DFT results

Crystal; Case; Functional; Remark; Result
2×1-reconstructed clean Si(001); reaction AsH2C(CH3)3(g) → AsHC(CH3)3* + H* (dissociative adsorption) at the two atoms of one dimer (bare Ge and bare Ge), 2.36 nm² surface cell; transition-state theory on RPBE//r²SCAN+rVV10; r2SCAN+rVV10 missed its lab check on barriers; "log10 k (s⁻¹) for barrier crossing from the adsorbed state, 400 °C 7.7; log10 k (s⁻¹) for barrier crossing from the adsorbed state, 600 °C 8.9; log10 k (s⁻¹) for barrier crossing from the adsorbed state, 800 °C 9.6; log10 k (s⁻¹) for barrier crossing from the adsorbed state, 1000 °C 10.1"
α-cristobalite SiO2(101) with 4.9 single silanols per nm²; "reaction O-TaCl4* + Si2H6 → O-TaHCl3* + SiH2(SiH3)Cl (ligand swap with a co-reactant; following O-H* + TaCl5 → O-TaCl4* + HCl; the grafted Ta is bonded to one O and one OH of the surface), 1.63 nm² cell"; transition-state theory on r²SCAN+rVV10; not checked against measurements; "log10 k (s⁻¹) for barrier crossing from the adsorbed state, 300 °C 2.4; log10 k (s⁻¹) for barrier crossing from the adsorbed state, 400 °C 3.8"
otherwise H-covered Si(001)-2×1, strained by −1.5% in its plane; "reaction Cl* + H* → HCl(g) (recombinative desorption; both atoms leave one Si atom) with both atoms from the first of two neighbouring top atoms that aren't dimerised (SiH-Cl and SiH-H), 2.29 nm² cell"; transition-state theory on ωB97M-V//r²SCAN+rVV10; r2SCAN+rVV10 missed its lab check on barriers; "log10 k (k in s⁻¹) at 400 °C -7.5; log10 k (k in s⁻¹) at 600 °C -2.6; log10 k (k in s⁻¹) at 800 °C 0.5; log10 k (k in s⁻¹) at 1000 °C 2.7"
fluorinated rutile TiO2(110), with 5.2 terminal F and 5.2 bridging F per nm²; etch step *TiF2 + *O + HF(g) + HF(g) → *TiF2-F + *O-H + HF(g) (HF splitting its H-F bond over TiF2 and O, with a second HF as the proton's relay), at a site where one Ti atom starts bonded to O at 1.86, O at 1.90, O at 1.90, O at 2.02, F at 1.97, F at 1.97 Å, 1.15 nm² cell; transition-state theory on ωB97M-V//r²SCAN+rVV10; "not checked against measurements; sensitive to the slab's thickness; the surface is metastable, as it has a lower form"; "log10 k (k in s⁻¹) at 25 °C, starting from the adsorbed state -9.8; log10 k (k in s⁻¹) at 250 °C, starting from the adsorbed state -1.2; log10 k (k in s⁻¹) at 600 °C, starting from the adsorbed state 3.2"
clean amorphous HfO2 surface; ligand transfer O* + NbF5 → O-NbF4* + F*, which hands F to a top Hf atom (originally bonded to 5 O), 1.19 nm² surface cell; transition-state theory on rev-vdW-DF2//r²SCAN+rVV10; "not checked against measurements; a higher saddle may lie on the way; a ligand has nearly transferred in the adsorbed state; one patch of a glass that a learned potential made"; "log10 k (k in s⁻¹) at 150 °C, starting from the adsorbed state 9.3; log10 k (k in s⁻¹) at 250 °C, starting from the adsorbed state 9.9; log10 k (k in s⁻¹) at 350 °C, starting from the adsorbed state 10.4"
amorphous InGaZnO4 with a surface OH concentration of 6.9 per nm²; "reaction O-H* + O-SiCl3* → (O)2SiCl2* + HCl (later ligand exchange; following O-H* + SiCl4 → O-SiCl3* + HCl; the grafted Si is bonded to one O of the surface), 1.16 nm² surface cell"; transition-state theory on RPBE//r²SCAN+rVV10; "r2SCAN+rVV10 missed its lab check on barriers; may be largely strain; one patch of a glass that a learned potential made"; "log10 k (k in s⁻¹) at 100 °C -1.3; log10 k (k in s⁻¹) at 200 °C 1.3; log10 k (k in s⁻¹) at 300 °C 2.9; log10 k (k in s⁻¹) at 400 °C 4.1"